{"compound": "Hf3S3SeTe2", "space_group": "#157", "method": "vdW-DF3-opt2", "enthalpy of formation [eV/atom]": -1.36}
{"compound": "SiTe2 (silicon ditelluride)", "space_group": "#72", "system": "+0.75% biaxial strain parallel to (001)", "method": "r2SCAN+D3(BJ)", "d_max from Si to its first coordination shell [Å]": 2.522, "εzz (z normal to the (001) plane) [%]": -0.014}
{"compound": "LaCuPt2Zn2", "space_group": "#66", "method": "SevenNet-0 (machine-learned potential)", "bulk modulus B [GPa]": 130}
{"compound": "Pb3Sb2S4Te2", "space_group": "#166", "method": "BEEF-vdW", "enthalpy of formation [eV/atom]": -0.43}
{"compound": "Lu7InO12", "space_group": "Pm", "method": "LDA", "conduction-band effective mass [m₀]": 0.58}
{"compound": "BaSeCl", "space_group": "#71", "method": "r2SCAN", "softest optical mode frequency at q = 0 (negative if unstable) [cm⁻¹]": 45.99, "average high-frequency dielectric constant": 3.579, "directionally averaged long-wavelength refractive index": 1.892}
{"compound": "Ba2CaSrNb2O9", "space_group": "#164", "method": "r2SCAN+D3(BJ)", "conduction-band effective mass [m₀]": 0.90}
{"compound": "HfSnO4", "space_group": "#65", "method": "WC", "calculated Eg (direct) [eV]": 2.308}
{"compound": "Cd5HgTe6", "space_group": "#157", "method": "r2SCAN0", "average volume per atom [Å^3/atom]": 34.8}
{"compound": "Pb3SnS4", "space_group": "#12", "method": "r2SCAN", "a [Å]": 13.92, "unit-cell edge length b [Å]": 4.197, "cell length c [Å]": 7.270, "D_calc [g/cc]": 6.896, "avg. NN distance rNN [Å]": 2.941, "β (conventional cell) [degrees]": 100.0}
{"compound": "SiGe3N4O2", "space_group": "P1", "method": "MS1", "enthalpy of formation [eV/atom]": -0.89}
{"compound": "SrLa2TiO6", "space_group": "C2/m", "method": "PBEsol", "harmonic mean of the directional hole effective masses [m₀]": 1.661}
{"compound": "LaPdGa2Si", "space_group": "#44", "method": "r2SCAN", "calculated electronic band gap [eV]": 0.00}
{"compound": "Li2TlAlSe2S2", "space_group": "C2", "method": "MACE-MPA-0 (machine-learned potential)", "enthalpy of formation [eV/atom]": -0.91}
{"compound": "C40 tantalum digermanide", "method": "PBEsol", "remark": "without LO-TO splitting", "highest optical phonon frequency at Γ [cm⁻¹]": 252}
{"compound": "Rb2Cu2HfS4", "space_group": "#21", "method": "HSE06+BSE", "index of refraction at 589 nm (excitons included)": 2.432}